## CH<sub>3</sub>CH(CH<sub>3</sub>)O adsorbed on Al-terminated γ-TiAl(110), surface cell area 1.37 nm²
r²SCAN+rVV10//rev-vdW-DF2 results
remark: not checked against measurements; the surface itself rearranges; at best metastable in rev-vdW-DF2; may be far too high, as forms that rebuild the surface were set aside; the slab's lower magnetic state isn't used
coverage-dependent average formation energy per adsorbate, θ = 8.8 nm⁻², relative to CH<sub>4</sub>, H<sub>2</sub>O and H<sub>2</sub> in the gas phase: 3.22 eV